Simulation summary

compound & space group & system & functional & remark & result \\
\hline
amorphous gallium zinc oxide with an atomic Ga:Zn ratio of 1:5 & - & O atom (bonded to 4 Zn; 3.96 Å from the defect) at an O vacancy (charge 0; the missing O was bonded to 1 Ga and 3 Zn; nearest metals Ga at 1.5 Å, Zn at 1.6 Å, Zn at 2.7 Å, Zn at 2.8 Å and Zn at 3.1 Å) & r2SCAN & such values missed their lab check; a learned potential made the glass & quadrupole coupling C_Q of ¹⁷O 2.48 MHz; field-gradient asymmetry η 0.64 \\
free-standing ZrO2 slab (parent phase: tetragonal P42/nmc, orientation: (112), cation layers: 8) & - & indexed on a 3.6 × 3.6 × 5.2 Å cell, in-plane lattice relaxed, with areas as cut, bare & one-shot HSE06 on r2SCAN+rVV10 orbitals and geometries & not checked against measurements; the film left that phase as it relaxed, and what it became depends on the search & excess energy per surface area (mean of both faces, relative to the crystal) 0.897 J/m²; energy relative to the bulk monoclinic (P21/c) phase 355.6 meV per cation \\
ferroelectric orthorhombic hafnium oxide & - & N atom occupying an O lattice site adjacent to a Zr atom occupying a Hf lattice site (NO–ZrHf), charge 0, spin 1/2, on the O site with 3 Hf at a mean 2.10 Å, about C1 symmetry, nucleus: Hf with 1 N at 2.10 Å and 6 O at 2.11 to 2.24 Å, 2.1 Å from the atom with the most spin & r2SCAN on HSE06 geometries & the electron may be partly the host's own & net spin on the atom (in its Voronoi cell) -0.004 electrons \\
Ta & Im-3m & randomly placed Ge atoms on Ta sites, 3.0 per 100 lattice sites & r2SCAN on PBEsol geometries & - & density of states at the Fermi level 1.1 states/(eV atom) \\
Ti occupying a Ru site at the coincidence-site-lattice Σ7 (321)[-111] symmetric tilt boundary in CsCl-type RuAl & - & substituting for Ru 1.2 Å from the boundary plane, one solute atom per 1.00 nm² & r2SCAN & not checked against measurements & segregation energy from a substitutional site in bulk RuAl (negative if bound) -0.56 eV \\
rutile germanium dioxide & - & Si atom occupying a Ge lattice site adjacent to a Ge vacancy (SiGe–VGe), charge -2, spin 1, about C1 symmetry, nucleus: O with 1 Si at 1.80 Å and 1 Ge at 1.93 Å, 4.16 Å from the atom with the most spin & HSE06 & - & principal ¹⁷O hyperfine value (smallest in size) 35.3 MHz; principal ¹⁷O hyperfine value (middle in size) 37.0 MHz; principal ¹⁷O hyperfine value (largest in size) -160 MHz; core-polarization part of the isotropic ¹⁷O hyperfine coupling 55.2 MHz \\
β-gallium oxide & C2/m & Be atom occupying a Ga lattice site adjacent to a Cl atom occupying an O lattice site (BeGa–ClO), charge +1, spin 1/2, on the Ga site with 4 O at a mean 1.84 Å and the O site with 3 Ga at a mean 1.91 Å, about C1 symmetry, nucleus: Ga with 4 O at 1.82 to 1.94 Å, 1.94 Å from the atom with the most spin & DD-PBE0 on HSE06 geometries & the sign means little, as η is near 1 & quadrupole coupling eQVzz/h of ⁶⁹Ga 30.1 MHz \\
gas-phase oxidative addition WCp2 + HF → WHCp2F & - & - & PW6B95-D3(BJ)//ωB97X-D3(BJ) & the same calculation in ωB97M-V missed its lab check on activation energies; strong spin-orbit coupling is left out & activation enthalpy at 298 K (from separated reactants, triplet path) 57.0 kJ/mol \\
4H-SiC(11-20) with an overlayer of SiO2 & - & added N atom (bonded to 3 Si at 1.78 to 1.79 Å; 2.5 Å into the 4H-SiC from the interface) at N on C's site with added H (charge 0; 2.1 Å into the 4H-SiC from the interface) in a stack & r2SCAN ΔSCF on HSE06 geometries & atoms' shifts narrowly missed their lab check; one small model of the interface & core-level N 1s binding energy (from the valence band maximum of 4H-SiC, calibrated to one measured line) 396.35 eV \\
Ru & P63/mmc & solute W on the (0001) surface, unreconstructed, with the B step (close-packed, with a triangular microfacet), on the vicinal (01-19) surface with terraces 10.5 Å wide on average, between A and B steps in turn, one W per 8.1 Å of step, with W attached to the step as an adatom & RPBE on rescaled PBEsol geometries & - & magnetic moment of W 0.0 μB \\
bare (111)-oriented copper surface & - & N atom (bonded to 2 C and Si) of intact adsorbed (di-sec-butylamino)silane, coverage 1.14 per nm² & r2SCAN ΔSCF on r2SCAN+rVV10 geometries & its lab check passed, but had no case like this & core-level N 1s binding energy (from the Fermi level, calibrated to one measured line) 398.13 eV \\
amorphous indium zinc oxide with an atomic In:Zn ratio of 2:1 & - & Zn atom (neighbours O at 1.92, 1.95 and 1.97 Å; H at 1.81 Å; nearest metal Zn at 3.06 Å; 1.81 Å from the defect) at interstitial H (charge -1; as H on metal; nearest metals Zn at 1.8 Å, In at 1.9 Å, Zn at 2.3 Å, Zn at 2.9 Å and In at 3.5 Å) & r2SCAN & not checked against measurements; a learned potential made the glass; usually not the lowest form at this charge; without the cell's charged background, about 0.2 eV higher per unit of positive charge; with the core hole its sign may differ & initial-state Zn 1s binding-energy shift (relative to its element's mean in the defect-free film) 0.56 eV; initial-state Zn 1s binding-energy shift (relative to the same atom without the defect) 0.45 eV \\
Mo2C & Pbcn & cleavage on the (100) plane, ζ-Fe2N-type structure, axes a < c < b, a cut that shares one atomic plane's atoms between the two sides, with C outermost on both sides & r2SCAN & not checked against measurements & relaxed work of separation (both faces together, in the 1×1 cell) 6.23 J/m² \\
bare (111)-oriented platinum surface & - & ordered monolayer of the phosphonic acid C6H6F9O3P (R-PO(OH)2 → RPO3H* + ½ H2, R = 1H,1H,2H,2H-perfluorohexyl), 3 molecules per nm², 1 per cell & r2SCAN+rVV10 on rev-vdW-DF2 geometries & not checked against measurements & reaction energy per molecule (from the uncoated surface and the gas, negative if favourable) -1.55 eV; work function of the uncoated surface 5.84 eV \\
diffusion of S along the Σ11 (113)[1-10] symmetric tilt GB in fcc Ir & - & - & PBEsol & the same calculation in r2SCAN missed its lab check & migration barrier of the pair of substitutional S and a vacancy on Ir sites (along [1-10]) 2.00 eV; migration barrier of the pair of substitutional S and a vacancy on Ir sites (along [33-2]) 2.59 eV; migration barrier of the S interstitial or interstitialcy (along [1-10]) 1.93 eV; migration barrier of the S interstitial or interstitialcy (along [33-2]) 2.28 eV \\
a shorted capacitor of tetragonal (P4mm) PbTiO3 (001) on SrO-ended SrRuO3(001) and under SrO-ended SrMoO3(001) & - & 17 cation planes thick, ending in TiO2, cubic perovskite SrRuO3 and cubic perovskite SrMoO3 strained to fit the film, abrupt single-domain model, polarized away from the top interface, reached by spontaneous reversal from the opposite polarity, planes counted from the interface that the polarization points away from & r2SCAN+rVV10 & not checked against measurements & density of states at the Fermi level in cation plane 7 1.9e-06 per eV per cation; density of states at the Fermi level in cation plane 8 1.3e-05 per eV per cation; density of states at the Fermi level in cation plane 9 7.7e-05 per eV per cation; density of states at the Fermi level in cation plane 10 0.00011 per eV per cation; density of states at the Fermi level in cation plane 11 0.0055 per eV per cation; density of states at the Fermi level in cation plane 12 0.00084 per eV per cation \\